DFT results

RPBE on rescaled r2SCAN geometries predicts that an extra He atom in amorphous Ti35Si22N43 (mean over cells, without zero-point energy) (remark: not checked against measurements; the glass itself settled at a site, which makes this unsure; a most stable site has a host atom moved to another place, and a lower one may have been missed; a lowest site has an imaginary mode, so a lower one may exist; a learned potential made the glass) has a solution energy at the most stable site (per atom, from He gas) of 0.56 eV. DFT-r2SCAN gives a single Ar atom inserted into amorphous Ti35Al15N50 (averaged over supercells, no ZPE correction) (remark: not checked against measurements; a site's energy may be too low, if the glass itself settled; a cell of the glass isn't fully settled; a most stable site has a host atom moved to another place, and a lower one may have been missed; the glass itself settled at a site, which makes this unsure; a learned potential made the glass) a solution energy at the most stable site (per atom, from Ar gas) of 2.42 eV. PBEsol on rescaled r2SCAN geometries predicts that a single C atom inserted into amorphous W64B20N16 (one cell, lowest-energy site, 5 × W at 2.06, 2.08, 2.12, 2.25, 2.26 Å, zero-point energy not included) (remark: not checked against measurements; a site's energy may be too low, if the glass itself settled; a most stable site has a host atom moved to another place, and a lower one may have been missed; a learned potential made the glass) has a solution energy at the most stable site (per atom, from diamond) of -0.72 eV. PBEsol on rescaled r2SCAN geometries predicts that a single B atom inserted into amorphous TiSi (in one cell, at the most stable site, with nearby atoms Si 2.11, Si 2.15, Si 2.19, Ti 2.30, Ti 2.32, Si 2.37, Ti 2.39, Ti 2.47, Ti 2.77 Å away, without zero-point energy) (remark: not checked against measurements; a learned potential made the glass) has a solution energy at the most stable site (per atom, from α-rhombohedral B) of -0.90 eV. RPBE on rescaled r2SCAN geometries predicts that a single Cl atom inserted into amorphous Al60Ti40 (in one cell, at the most stable site, with nearby atoms Ti 2.34, Ti 2.34, Ti 2.45, Ti 2.63, Al 2.66 Å away, without zero-point energy) (remark: not checked against measurements; a most stable site has a host atom moved to another place, and a lower one may have been missed; a learned potential made the glass) has a solution energy at the most stable site (per atom, from Cl2 gas) of -0.16 eV. RPBE on rescaled r2SCAN geometries gives an extra N atom in amorphous W4N (in one cell, at the most stable site, with nearby atoms W 2.03, W 2.04, W 2.05, W 2.05, W 2.16 Å away, without zero-point energy) (remark: not checked against measurements; a learned potential made the glass) a solution energy at the most stable site (per atom, from N2 gas) of -1.01 eV. RPBE on rescaled r2SCAN geometries gives an extra B atom in amorphous Ru50Ta50 (in one cell, at the most stable site, with nearby atoms Ru 2.11, Ru 2.14, Ru 2.19, Ru 2.31, Ta 2.37, Ta 2.46, Ta 2.55, Ta 2.80 Å away, without zero-point energy) (remark: not checked against measurements; a learned potential made the glass) a solution energy at the most stable site (per atom, from α-rhombohedral B) of -1.30 eV. DFT-r2SCAN predicts that an extra Br atom in amorphous Ta2N (in one cell, at the most stable site, with nearby atoms Ta 2.61, Ta 2.63, Ta 2.71, Ta 2.75, Ta 2.76, N 2.89 Å away, without zero-point energy) (remark: not checked against measurements; a cell of the glass isn't fully settled; a most stable site has a host atom moved to another place, and a lower one may have been missed; a learned potential made the glass) has a solution energy at the most stable site (per atom, from Br2 gas) of 0.16 eV.